Computed values

| formula | system | theory | remark | E_vac − E_VBM [eV] |
|---|---|---|---|---|
| ordered Sn₀.₅Ge₀.₅Sb₂Te₄ | free-standing 2D crystal, +1.6% uniaxial strain in its plane, at right angles to a shortest lattice vector, other dimensions held | PBE+D3(BJ) | doubtful: the k-points may have missed a band edge, or a crossing of bands | 4.90 |